1. Ga₂Al₄O₉ (P-3c1, trigonal), temperature: 300, bands: hse06, carriers: holes, doping: 19: strained cells' levels (r²SCAN, without spin-orbit coupling) hole deformation potential Ξh 1.8 eV